Relaxed structures from a DFT study of these cases:
- a Ga dangling bond (backed by three N) with added NH2 near the interface of Al2O3 on Al0.25Ga0.75N(0001)
- a Ga dangling bond (backed by three N) near the interface of Al2O3 on Al0.25Ga0.75N(0001)

They can include metastable forms and reference structures, such as a clean host or a free molecule. Learned potentials proposed many of the starting structures, and made any amorphous part.

A periodic cell (Al71Ga56H5N76O79), relaxed in r2SCAN:
287
Lattice="11.4785 0 0 -0.4415 11.47 0 -0.3357 -0.4538 23.5157" pbc="T T T"
N 3.49 0.886 0.015
N 5.575 3.179 0.037
N 8.719 2.399 0.149
N 2.526 4 0.124
N 10.945 4.796 0.114
N 7.84 5.495 0.064
N 0.799 10.09 0.059
N 0.353 1.684 0.194
N 4.709 6.29 0.201
N 6.918 8.593 0.184
N 6.533 0.164 0.314
N 1.732 7.08 0.275
N 10.037 7.844 0.325
N 3.946 9.327 0.254
N 9.112 10.922 0.329
Al 5.172 1.459 0.726
Ga 2.178 2.179 0.722
Ga 10.471 3.007 0.748
Ga 7.346 3.72 0.687
Ga 4.319 4.464 0.767
Ga 1.216 5.254 0.806
Ga 9.566 6 0.81
Ga 6.536 6.762 0.78
Al 3.482 7.572 0.843
Ga 0.352 8.351 0.849
Ga 2.562 10.623 0.756
Ga 10.954 11.34 0.804
Al 8.28 0.72 0.878
Ga 8.664 9.092 0.898
Al 5.662 9.836 0.859
N 5.164 1.393 2.67
N 2.145 2.168 2.696
N 10.507 2.969 2.701
N 7.391 3.725 2.685
N 4.308 4.489 2.725
N 6.516 6.795 2.733
N 3.39 7.556 2.729
N 5.654 9.891 2.744
N 2.545 10.667 2.716
N 10.943 11.371 2.747
N 8.233 0.683 2.756
N 1.231 5.302 2.758
N 9.604 6.011 2.763
N 0.388 8.303 2.789
N 8.719 9.089 2.814
Al 6.495 0.183 3.336
Al 3.435 0.93 3.33
Ga 5.632 3.194 3.318
Ga 2.541 3.974 3.341
Ga 3.861 9.361 3.341
Ga 0.358 1.699 3.35
Ga 8.728 2.475 3.352
Ga 10.942 4.744 3.381
Ga 7.824 5.5 3.359
Ga 4.745 6.282 3.351
Al 1.675 7.042 3.374
Ga 10.063 7.803 3.379
Ga 6.945 8.576 3.4
Ga 0.803 10.112 3.391
Ga 9.157 10.89 3.388
N 6.513 0.177 5.235
N 3.394 0.893 5.245
N 0.305 1.724 5.308
N 8.777 2.474 5.312
N 5.64 3.216 5.276
N 2.537 3.975 5.295
N 10.92 4.701 5.342
N 7.804 5.54 5.314
N 4.789 6.313 5.308
N 1.658 7.031 5.272
N 10.029 7.832 5.328
N 6.982 8.555 5.348
N 3.831 9.383 5.29
N 0.821 10.121 5.335
N 9.166 10.835 5.34
Ga 11.389 -0.084 5.947
Ga 8.278 0.677 5.919
Ga 5.164 1.431 5.888
Ga 2.091 2.19 5.941
Ga 7.41 3.729 5.922
Ga 4.313 4.506 5.889
Ga 9.599 6.022 5.923
Al 6.524 6.802 5.91
Ga 3.422 7.578 5.914
Ga 0.339 8.322 5.934
Al 8.727 9.079 5.92
Ga 5.625 9.861 5.901
Al 2.546 10.628 5.919
Al 10.496 2.955 5.95
Ga 1.215 5.251 5.95
N 5.142 1.454 7.832
N 4.264 4.496 7.831
N 6.528 6.803 7.799
N 8.746 9.087 7.812
N 5.577 9.866 7.842
N 2.566 10.602 7.819
N -0.049 -0.051 7.9
N 8.278 0.698 7.88
N 2.051 2.228 7.92
N 10.488 2.899 7.867
N 7.438 3.692 7.881
N 1.243 5.22 7.928
N 9.61 6.007 7.866
N 3.425 7.62 7.865
N 0.339 8.31 7.882
Ga 5.62 3.235 8.436
Ga 4.751 6.299 8.416
Ga 6.956 8.62 8.44
Ga 6.474 0.186 8.464
Ga 3.386 0.918 8.503
Al 0.328 1.685 8.538
Al 8.742 2.434 8.472
Al 2.568 3.968 8.479
Ga 10.899 4.717 8.511
Ga 7.833 5.521 8.475
Ga 1.672 7.05 8.505
Ga 10.048 7.791 8.512
Al 3.856 9.374 8.473
Ga 0.807 10.089 8.527
Ga 9.206 10.869 8.464
N 4.758 6.28 10.337
N 6.407 0.22 10.4
N 8.768 2.432 10.382
N 5.597 3.275 10.376
N 2.65 3.977 10.393
N 7.801 5.529 10.429
N 6.93 8.701 10.371
N 3.861 9.411 10.363
N 9.255 10.873 10.391
N 3.353 0.886 10.477
N 0.302 1.681 10.492
N 10.863 4.69 10.487
N 1.684 7.024 10.477
N 10.045 7.762 10.455
N 0.853 10.034 10.493
Ga 7.398 3.706 10.924
Ga 1.228 5.197 10.889
Ga 8.254 0.618 10.963
Ga 5.106 1.516 11.005
Al 4.38 4.566 10.989
Ga 6.491 6.875 10.956
Ga 3.486 7.605 10.974
Ga 8.721 9.138 11.022
Al 5.616 9.933 11.032
Ga 2.081 2.225 11.063
Al 10.459 2.921 11.054
Ga 0.326 8.249 11.138
Al 2.554 10.586 11.106
Ga -0.05 -0.194 11.162
Ga 9.528 6.019 11.181
N 7.573 11.199 12.562
O 1.176 4.98 12.723
O 6.559 7.374 12.723
O 5.165 9.902 12.737
O 4.748 2.001 12.849
O 7.352 3.321 12.755
O 4.756 4.752 12.755
O 3.833 7.454 12.785
O 9.12 8.878 12.819
O 10.418 2.975 12.882
O 2.517 10.781 12.901
O 1.88 2.41 12.996
O 8.971 6.094 13.022
O 0.253 7.862 13.045
O -0.29 10.722 12.985
H 7.211 -0.072 13.135
H 8.356 10.973 13.151
Al 5.701 3.37 13.628
Al 8.121 7.639 13.553
Al 0.533 3.555 13.67
Al 5.256 8.313 13.701
Al 8.785 2.884 13.773
Al 3.991 6.017 13.807
Al 0.857 6.366 13.783
Al 4.071 10.771 13.89
Al 3.334 2.149 13.98
Al 10.575 9.145 13.957
Al 1.108 11.126 14.154
O 8.731 1.322 14.643
O -0.356 5.367 14.604
O 2.411 6.146 14.672
O 5.601 0.384 14.828
O 4.151 3.522 14.842
Al 9.343 5.728 14.803
O 6.953 8.582 14.755
O 5.091 6.785 14.921
O 4.194 9.316 14.899
O 3.174 0.632 14.963
O 9.614 7.61 15.004
O 0.472 0.793 15.077
O 6.699 2.926 15.098
O 9.04 3.98 15.075
O 0.732 9.629 15.115
O 9.463 10.206 15.092
Al 10.192 0.452 15.278
O 0.86 3.352 15.406
Al 7.078 1.112 15.461
O 7.521 5.87 15.527
Al 8.002 9.554 15.848
Al 6.5 7.25 16.008
Al 7.505 4.159 16.193
Al -0.12 4.746 16.334
Al 4.556 0.753 16.369
Al 2.354 6.345 16.437
O 7.303 11.036 16.429
Al 0.568 1.934 16.569
Al 4.357 3.861 16.586
Al 4.017 9.033 16.589
O 10.333 1.275 16.804
O 9.744 5.705 16.831
O 2.504 8.095 16.754
Al 0.983 9.114 16.775
O 0.74 6.135 16.902
Al 9.643 7.486 16.921
O 7.982 8.184 16.985
O 6.174 1.356 17.058
O 3.823 2.259 17.123
O 5.933 4.428 17.232
O 5.308 7.949 17.23
O 3.274 5.108 17.296
O 10.8 8.795 17.306
O 3.97 10.671 17.318
O -0.203 3.415 17.556
O 8.495 3.707 17.673
Al 7.18 0.301 17.955
O 1.529 1.328 18
Al 9.623 2.393 17.962
O 1.572 9.815 18.358
Al 9.078 5.255 18.565
O 8.498 1.126 18.671
Al 3.263 2.232 18.805
O 9.724 7.133 18.876
Al 5.07 7.583 18.952
Al 10.276 9.213 18.987
Al 1.527 -0.082 19.107
Al 5.888 4.548 19.056
O 5.912 10.716 19.103
O 2.105 3.593 19.209
Al 2.927 5.22 19.248
O 8.682 10.032 19.209
Al 4.096 10.58 19.231
O -0.627 10.927 19.19
Al 0.281 3.376 19.343
O 4.648 5.921 19.309
O 3.748 8.739 19.261
O 1.693 6.565 19.365
O 3.404 0.53 19.48
O 10.572 2.067 19.491
O 4.783 3.191 19.524
O 10.642 4.851 19.497
Al 1.951 8.371 19.522
Al 9.856 0.4 19.574
O 7.526 5.129 19.575
Al -0.177 6.58 19.694
Al 7.113 9.603 19.726
O 6.501 8.01 19.806
O 0.127 8.434 19.952
O 1.585 -0.344 21.023
O 6.707 1.99 21.215
O 0.545 3.536 21.222
O 3.04 5.038 21.176
O 3.989 10.532 21.198
O 9.294 0.528 21.297
O 2.051 8.59 21.344
O 3.4 2.207 21.433
Al 5.219 2.85 21.416
O 5.788 4.675 21.417
O 8.929 3.766 21.469
Al 7.585 5.045 21.514
O 10.819 6.292 21.459
O 7.232 9.674 21.497
Al 3.182 0.379 21.553
O 8.015 6.841 21.605
O 4.82 7.557 21.593
O 10.017 9.196 21.613
Al 0.474 9.516 21.627
Al 10.587 4.468 21.715
Al 8.326 2.037 21.768
Al 2.235 3.557 21.759
Al 6.622 7.99 21.757
Al 4.464 5.811 21.85
Al 3.67 8.921 21.907
Al 9.625 7.459 22.014
Al 8.744 10.394 22.027
H 0.011 1.207 22.688
H 6.224 -0.307 22.804
H 1.36 6.645 22.769

A periodic cell (Al71Ga56H5N76O79, charge +2), relaxed in r2SCAN:
287
Lattice="11.4785 0 0 -0.4415 11.47 0 -0.3357 -0.4538 23.5157" pbc="T T T"
N 3.491 0.895 0.01
N 5.582 3.182 0.035
N 2.535 3.997 0.113
N 10.956 4.793 0.13
N 7.852 5.497 0.076
N 0.798 10.096 0.062
N 0.355 1.685 0.205
N 8.728 2.401 0.166
N 4.712 6.293 0.213
N 6.919 8.594 0.192
N 6.537 0.167 0.321
N 1.737 7.083 0.28
N 10.044 7.846 0.331
N 3.947 9.334 0.255
N 9.113 10.924 0.335
Al 5.176 1.459 0.729
Ga 2.179 2.181 0.728
Ga 7.358 3.724 0.701
Ga 10.479 3.006 0.767
Ga 4.323 4.467 0.772
Ga 1.229 5.256 0.81
Ga 9.577 6.004 0.821
Ga 6.543 6.764 0.789
Ga 2.563 10.629 0.76
Ga 10.955 11.342 0.814
Al 8.284 0.721 0.892
Al 3.487 7.578 0.85
Ga 0.358 8.357 0.855
Ga 8.667 9.094 0.905
Al 5.665 9.84 0.865
N 5.171 1.397 2.676
N 2.152 2.171 2.704
N 10.514 2.971 2.719
N 7.397 3.727 2.698
N 4.316 4.49 2.73
N 6.524 6.8 2.744
N 3.398 7.563 2.738
N 2.551 10.673 2.723
N 8.239 0.686 2.772
N 1.242 5.305 2.762
N 9.613 6.015 2.775
N 0.394 8.309 2.797
N 8.723 9.093 2.824
N 5.66 9.896 2.754
N 10.946 11.374 2.759
Al 6.501 0.186 3.344
Al 3.443 0.935 3.336
Ga 5.638 3.195 3.325
Ga 2.549 3.977 3.343
Ga 3.868 9.367 3.347
Ga 0.365 1.699 3.357
Ga 8.734 2.477 3.362
Ga 10.953 4.748 3.383
Ga 7.832 5.504 3.362
Ga 4.752 6.286 3.351
Al 1.683 7.047 3.375
Ga 10.07 7.81 3.383
Ga 6.95 8.582 3.407
Ga 0.808 10.117 3.395
Ga 9.162 10.893 3.397
N 6.523 0.182 5.254
N 3.408 0.898 5.259
N 0.314 1.723 5.323
N 8.784 2.477 5.331
N 5.647 3.215 5.291
N 2.546 3.977 5.301
N 10.93 4.706 5.349
N 7.811 5.544 5.323
N 4.796 6.316 5.313
N 1.667 7.038 5.278
N 10.035 7.841 5.34
N 3.841 9.389 5.305
N 0.827 10.129 5.347
N 6.989 8.563 5.366
N 9.171 10.841 5.36
Ga 8.286 0.683 5.926
Ga 5.175 1.431 5.9
Ga 2.102 2.193 5.938
Al 10.508 2.96 5.948
Ga 7.416 3.735 5.92
Ga 4.321 4.51 5.885
Ga 1.226 5.257 5.942
Ga 9.608 6.027 5.912
Al 6.529 6.807 5.907
Ga 3.432 7.582 5.91
Ga 0.349 8.328 5.929
Al 8.735 9.085 5.928
Ga 5.632 9.868 5.909
Al 2.552 10.633 5.921
Ga -0.086 -0.081 5.953
N 4.274 4.498 7.833
N 6.534 6.809 7.803
N 8.755 9.097 7.837
N 2.569 10.607 7.83
N -0.054 -0.051 7.926
N 8.29 0.708 7.916
N 5.164 1.445 7.866
N 2.063 2.228 7.926
N 10.501 2.906 7.875
N 7.444 3.701 7.893
N 1.258 5.228 7.928
N 9.62 6.014 7.863
N 3.44 7.624 7.872
N 0.351 8.317 7.887
N 5.587 9.88 7.872
Ga 5.624 3.241 8.431
Ga 4.759 6.297 8.413
Ga 6.959 8.617 8.431
Ga 6.497 0.189 8.485
Ga 3.395 0.921 8.501
Al 0.341 1.689 8.532
Al 8.757 2.458 8.456
Al 2.578 3.971 8.469
Ga 10.917 4.73 8.489
Ga 7.844 5.534 8.458
Ga 1.686 7.055 8.491
Ga 10.066 7.789 8.491
Al 3.857 9.378 8.464
Ga 0.812 10.094 8.524
Ga 9.208 10.877 8.479
N 4.77 6.276 10.344
N 8.783 2.465 10.395
N 5.597 3.273 10.379
N 2.658 3.98 10.386
N 7.817 5.545 10.42
N 6.934 8.703 10.376
N 3.859 9.42 10.371
N 6.478 0.211 10.502
N 3.373 0.885 10.483
N 0.313 1.68 10.495
N 10.882 4.708 10.469
N 1.699 7.037 10.473
N 10.067 7.756 10.452
N 0.847 10.046 10.505
N 9.218 10.881 10.469
Ga 8.295 0.683 10.904
Ga 7.383 3.74 10.889
Ga 1.246 5.21 10.868
Ga 5.114 1.522 11.02
Al 10.496 2.949 11.023
Al 4.376 4.564 10.995
Ga 6.5 6.869 10.959
Ga 3.496 7.599 10.963
Ga 8.749 9.075 10.967
Al 5.584 9.899 10.991
Ga 2.097 2.234 11.055
Ga 0.347 8.254 11.128
Al 2.551 10.595 11.099
Ga -0.038 -0.178 11.178
Ga 9.548 6.009 11.169
O 7.322 3.353 12.731
O 1.194 5.012 12.701
O 6.595 7.365 12.727
O 10.432 3.013 12.849
O 4.728 4.743 12.777
O 3.885 7.51 12.771
O 9.03 9.001 12.821
O 5.358 9.971 12.752
O 4.759 1.986 12.856
O 2.559 10.757 12.902
N 8.301 0.24 13.017
O 1.897 2.432 12.984
O 9 6.107 13.013
O 0.228 7.875 13.036
O -0.309 10.75 13.015
H 8.414 10.835 13.118
H 7.334 -0.048 13.235
Al 5.689 3.358 13.641
Al 0.558 3.598 13.65
Al 8.149 7.649 13.56
Al 8.792 2.995 13.66
Al 5.323 8.315 13.705
Al 4.003 6.064 13.787
Al 0.859 6.382 13.774
Al 4.115 10.748 13.861
Al 3.332 2.138 13.985
Al 10.585 9.129 13.968
O 8.736 1.113 14.118
Al 1.151 11.107 14.168
O -0.35 5.353 14.572
O 2.426 6.166 14.644
O 5.527 0.397 14.837
Al 9.358 5.723 14.811
O 6.966 8.598 14.759
O 4.227 3.439 14.885
O 5.115 6.793 14.909
O 4.235 9.31 14.869
O 3.121 0.639 14.98
O 0.512 0.795 15.045
O 9.614 7.626 14.969
Al 10.293 0.406 15.144
O 6.816 2.833 15.083
O 9.051 3.942 15.051
O 0.711 9.619 15.111
O 9.439 10.204 15.083
O 0.901 3.374 15.372
O 7.526 5.851 15.508
Al 6.901 1.106 15.572
Al 7.984 9.576 15.875
Al 6.51 7.241 16.012
Al 7.517 4.151 16.199
Al -0.095 4.756 16.317
Al 4.401 0.745 16.425
Al 2.36 6.36 16.416
O 7.284 11.118 16.366
O 10.135 1.48 16.474
Al 0.544 1.961 16.499
Al 4.321 3.843 16.624
Al 4.022 9.017 16.563
O 2.507 8.106 16.713
O 9.749 5.703 16.778
O 0.733 6.178 16.845
Al 0.976 9.104 16.784
Al 9.65 7.484 16.924
O 7.983 8.183 16.97
O 6.057 1.322 17.13
O 3.748 2.269 17.206
O 5.932 4.39 17.212
O 5.314 7.947 17.222
O 3.255 5.116 17.283
O 10.778 8.811 17.296
O 3.925 10.639 17.304
O -0.191 3.407 17.515
O 8.495 3.724 17.665
O 1.366 1.2 17.863
Al 9.619 2.399 17.897
Al 7.148 0.297 17.982
O 1.554 9.788 18.366
O 8.518 1.107 18.595
Al 9.09 5.258 18.564
O 9.717 7.111 18.841
Al 3.415 2.279 18.965
Al 5.062 7.575 18.952
Al 10.254 9.205 18.995
Al 1.493 -0.083 19.062
Al 5.922 4.564 19.052
O 5.884 10.689 19.089
O 2.132 3.56 19.208
Al 2.917 5.226 19.248
O 8.646 10.023 19.167
Al 4.056 10.554 19.227
O -0.658 10.905 19.21
Al 0.29 3.36 19.318
O 4.653 5.903 19.28
O 1.68 6.554 19.348
O 3.73 8.715 19.255
O 3.37 0.527 19.43
O 10.569 2.052 19.417
O 10.666 4.846 19.445
Al 1.931 8.359 19.533
Al 9.842 0.4 19.572
O 4.88 3.189 19.554
O 7.545 5.136 19.574
Al -0.185 6.567 19.695
Al 7.095 9.591 19.735
O 6.494 7.997 19.807
O 0.104 8.41 19.948
O 1.572 -0.339 21.009
O 6.728 1.975 21.228
O 0.541 3.523 21.201
O 3.049 5.034 21.164
O 3.96 10.53 21.174
O 9.288 0.531 21.286
O 2.034 8.587 21.346
O 3.41 2.205 21.366
O 5.803 4.689 21.435
O 10.797 6.269 21.449
Al 5.265 2.859 21.474
O 8.941 3.764 21.47
Al 7.599 5.054 21.531
O 7.226 9.676 21.498
Al 3.161 0.372 21.557
O 8.016 6.847 21.609
O 4.812 7.556 21.591
O 10.006 9.197 21.605
Al 0.463 9.529 21.63
Al 2.234 3.554 21.749
Al 10.595 4.453 21.743
Al 8.339 2.039 21.792
Al 6.617 7.988 21.768
Al 4.466 5.811 21.866
Al 3.658 8.919 21.908
Al 9.626 7.457 22.022
Al 8.738 10.397 22.035
H 0.013 1.207 22.699
H 6.237 -0.303 22.811
H 1.368 6.654 22.775

A periodic cell (Al71Ga56H5N76O79, charge +3, net moment 1 μB), relaxed in r2SCAN:
287
Lattice="11.4785 0 0 -0.4415 11.47 0 -0.3357 -0.4538 23.5157" pbc="T T T"
N 3.498 0.889 0.023
N 2.533 3.995 0.122
N 10.937 4.784 0.102
N 7.837 5.487 0.075
N 0.795 10.089 0.059
N 0.361 1.677 0.2
N 8.721 2.392 0.177
N 4.705 6.286 0.209
N 6.919 8.578 0.19
N 3.946 9.328 0.248
N 6.535 0.141 0.338
N 1.729 7.075 0.272
N 10.033 7.842 0.322
N 9.111 10.919 0.337
N 5.607 3.158 0.469
Ga 2.181 2.172 0.733
Al 5.156 1.354 0.816
Ga 10.485 2.996 0.751
Ga 7.439 3.739 0.771
Ga 4.265 4.515 0.825
Ga 1.203 5.251 0.794
Ga 9.572 6.005 0.804
Ga 6.538 6.758 0.79
Al 3.476 7.579 0.84
Ga 0.347 8.348 0.842
Ga 2.555 10.611 0.751
Ga 10.952 11.332 0.808
Al 8.28 0.706 0.9
Ga 8.662 9.088 0.9
Al 5.665 9.812 0.866
N 5.164 1.357 2.731
N 2.149 2.157 2.707
N 10.512 2.957 2.709
N 7.41 3.716 2.746
N 6.52 6.781 2.745
N 3.394 7.547 2.731
N 2.545 10.656 2.718
N 8.236 0.669 2.779
N 4.303 4.484 2.768
N 1.231 5.29 2.751
N 9.608 6.003 2.763
N 0.389 8.295 2.787
N 8.72 9.077 2.819
N 5.657 9.873 2.756
N 10.945 11.361 2.753
Ga 5.635 3.174 3.342
Ga 3.862 9.351 3.349
Al 6.509 0.153 3.371
Al 3.425 0.91 3.361
Ga 0.362 1.683 3.36
Ga 8.747 2.449 3.384
Ga 2.528 3.959 3.36
Ga 10.946 4.732 3.384
Ga 7.836 5.5 3.384
Ga 4.749 6.284 3.37
Al 1.677 7.03 3.371
Ga 10.07 7.795 3.381
Ga 6.951 8.563 3.411
Ga 0.805 10.099 3.393
Ga 9.165 10.874 3.399
N 6.519 0.16 5.265
N 3.393 0.881 5.268
N 0.307 1.708 5.318
N 8.781 2.457 5.336
N 5.641 3.199 5.295
N 2.535 3.962 5.306
N 10.923 4.688 5.344
N 7.809 5.529 5.33
N 4.79 6.301 5.32
N 1.659 7.018 5.271
N 10.032 7.82 5.332
N 3.832 9.371 5.299
N 0.82 10.109 5.339
N 6.985 8.545 5.36
N 9.168 10.823 5.353
Ga 8.282 0.662 5.94
Ga 5.164 1.413 5.908
Ga 7.412 3.718 5.934
Ga 4.311 4.496 5.898
Ga 9.604 6.013 5.929
Al 6.524 6.794 5.921
Ga 3.418 7.568 5.918
Ga 0.341 8.312 5.934
Al 8.729 9.068 5.931
Ga 5.624 9.845 5.917
Al 2.542 10.615 5.931
Ga 11.386 -0.097 5.959
Ga 2.088 2.177 5.957
Al 10.502 2.944 5.964
Ga 1.214 5.244 5.958
N 4.267 4.478 7.835
N 6.531 6.789 7.806
N 8.752 9.073 7.828
N 2.562 10.587 7.827
N -0.056 -0.068 7.916
N 8.284 0.682 7.905
N 5.152 1.43 7.854
N 2.055 2.211 7.928
N 10.496 2.886 7.876
N 7.442 3.679 7.889
N 1.247 5.207 7.929
N 9.616 5.992 7.868
N 3.427 7.602 7.864
N 0.346 8.296 7.88
N 5.578 9.851 7.862
Ga 5.625 3.218 8.442
Ga 4.755 6.28 8.42
Ga 6.96 8.596 8.445
Ga 6.485 0.166 8.48
Ga 3.388 0.901 8.512
Al 8.753 2.428 8.472
Al 2.572 3.95 8.486
Ga 10.908 4.702 8.515
Ga 7.84 5.508 8.48
Ga 1.677 7.032 8.508
Ga 10.063 7.768 8.506
Al 3.848 9.353 8.469
Ga 0.806 10.073 8.534
Ga 9.208 10.852 8.483
Al 0.333 1.669 8.55
N 4.764 6.266 10.335
N 6.44 0.186 10.449
N 8.777 2.421 10.388
N 5.602 3.255 10.375
N 2.654 3.962 10.394
N 7.81 5.52 10.428
N 10.065 7.734 10.449
N 6.93 8.686 10.377
N 3.842 9.392 10.36
N 9.226 10.852 10.438
N 3.361 0.869 10.479
N 0.305 1.661 10.498
N 10.872 4.677 10.483
N 1.689 7.011 10.475
N 0.84 10.023 10.494
Ga 8.267 0.634 10.918
Ga 7.396 3.704 10.916
Ga 1.236 5.185 10.891
Ga 5.106 1.505 11.018
Al 4.382 4.551 10.989
Ga 6.492 6.85 10.974
Ga 3.484 7.581 10.977
Ga 8.748 9.063 10.981
Al 5.564 9.882 10.985
Ga 2.085 2.213 11.07
Al 10.475 2.914 11.056
Ga 0.34 8.24 11.145
Al 2.54 10.575 11.101
Ga -0.048 -0.2 11.185
Ga 9.541 5.994 11.184
O 7.358 3.315 12.737
O 4.78 4.766 12.739
O 1.192 4.99 12.719
O 6.577 7.367 12.73
O 5.286 9.945 12.731
N 8.127 0.019 12.765
O 4.754 1.999 12.842
O 3.866 7.479 12.777
O 9.053 8.954 12.818
O 10.427 2.98 12.875
O 2.537 10.742 12.885
O 1.878 2.411 12.993
O 9.004 6.117 13.008
O 0.239 7.867 13.036
O -0.289 10.728 12.998
H 7.199 -0.214 13.131
H 8.348 10.777 13.092
Al 5.707 3.376 13.615
Al 8.131 7.64 13.569
Al 8.795 2.91 13.748
Al 0.539 3.576 13.671
Al 5.29 8.319 13.706
Al 4.011 6.031 13.797
Al 0.869 6.379 13.778
Al 4.089 10.783 13.866
Al 3.334 2.154 13.97
Al 10.58 9.142 13.975
Al 1.128 11.114 14.16
O 8.733 1.296 14.557
O -0.338 5.363 14.591
O 2.428 6.167 14.656
O 5.626 0.387 14.802
O 4.163 3.537 14.802
Al 9.372 5.739 14.79
O 6.963 8.605 14.755
O 3.194 0.61 14.921
O 5.105 6.798 14.918
O 4.215 9.329 14.87
O 9.639 7.631 14.982
O 0.489 0.782 15.093
O 6.731 2.926 15.075
O 9.062 3.981 15.061
O 0.728 9.619 15.113
O 9.456 10.209 15.088
Al 10.212 0.445 15.256
O 0.869 3.358 15.404
Al 7.077 1.128 15.461
O 7.556 5.902 15.462
Al 8.002 9.567 15.868
Al 6.513 7.256 16.002
Al 7.529 4.189 16.143
Al 4.565 0.743 16.332
Al -0.105 4.761 16.332
Al 2.362 6.366 16.421
O 7.317 11.069 16.423
Al 0.542 1.953 16.547
Al 4.347 3.877 16.538
Al 4.026 9.044 16.561
O 2.515 8.114 16.749
O 10.287 1.328 16.752
O 9.752 5.715 16.814
Al 0.984 9.118 16.78
O 0.742 6.168 16.877
Al 9.66 7.496 16.915
O 6.159 1.369 17.046
O 3.793 2.258 17.019
O 7.993 8.179 16.977
O 5.935 4.506 17.109
O 5.32 7.976 17.218
O 3.261 5.104 17.277
O 10.795 8.816 17.314
O 3.962 10.681 17.301
O -0.2 3.43 17.556
O 8.476 3.736 17.657
Al 7.171 0.318 17.95
O 1.52 1.32 17.977
Al 9.604 2.418 17.959
O 1.569 9.828 18.367
Al 3.114 2.185 18.63
Al 9.075 5.278 18.556
O 8.474 1.16 18.681
Al 5.9 4.643 18.895
O 9.722 7.127 18.87
Al 5.067 7.617 18.939
Al 10.262 9.228 18.995
Al 1.508 -0.087 19.128
O 5.898 10.742 19.101
O 2.103 3.58 19.194
Al 2.926 5.224 19.216
O 8.664 10.054 19.209
Al 4.079 10.596 19.215
O -0.643 10.944 19.212
O 4.81 3.247 19.314
Al 0.269 3.387 19.346
O 4.653 5.945 19.267
O 3.742 8.755 19.268
O 1.684 6.565 19.357
O 3.401 0.581 19.475
O 10.569 2.071 19.477
O 10.622 4.846 19.517
Al 1.946 8.373 19.522
Al 9.831 0.417 19.583
O 7.495 5.144 19.556
Al -0.182 6.587 19.702
Al 7.095 9.628 19.737
O 6.494 8.029 19.808
O 0.118 8.443 19.955
O 1.603 -0.319 21.032
Al 5.192 2.892 21.008
O 3.051 5.034 21.142
O 0.558 3.536 21.221
O 3.989 10.544 21.186
O 9.243 0.543 21.303
O 2.047 8.598 21.343
O 6.601 1.988 21.366
O 5.75 4.613 21.447
O 3.532 2.26 21.479
O 8.891 3.749 21.462
Al 7.555 5.032 21.504
O 10.809 6.29 21.463
O 7.217 9.679 21.511
Al 3.219 0.401 21.552
O 7.998 6.822 21.607
O 4.817 7.543 21.598
O 10.003 9.201 21.613
Al 0.473 9.526 21.623
Al 10.571 4.46 21.689
Al 8.28 2.036 21.801
Al 2.257 3.565 21.753
Al 6.616 7.988 21.75
Al 4.457 5.801 21.856
Al 3.672 8.925 21.891
Al 9.611 7.458 22.006
Al 8.731 10.399 22.032
H 0.023 1.201 22.693
H 6.21 -0.316 22.827
H 1.355 6.646 22.766
